DFT results

Calculations on an O atom (bonded to 1 In, 1 Ga and 1 Zn; 3.42 Å from the defect) at interstitial H (charge -1; as a hydroxyl; nearest metals Ga at 2.5 Å, Ga at 2.7 Å, In at 2.7 Å, Ga at 3.3 Å and Zn at 3.3 Å) in a-InGaZnO4 at a low density of 5.24 g/cm³ with LAK on r2SCAN geometries (remark: such values missed their lab check; a learned potential made the glass; metals trap two of the electrons, and in HSE06 such forms are almost never as stable as charge +1; includes a lasting rearrangement of the glass) yield a ¹⁷O NMR quadrupolar coupling parameter C_Q of 6.40 MHz.